Simulation summary

Q: What does GGA-PBEsol give for monoclinic Na4SiCN4 (C2/m)?
A: The electron effective mass is 0.58 mₑ.

Q: What does r2SCAN meta-GGA give for Pb2SnS2Te (P3m1)?
A: The electron effective mass is 0.15 mₑ.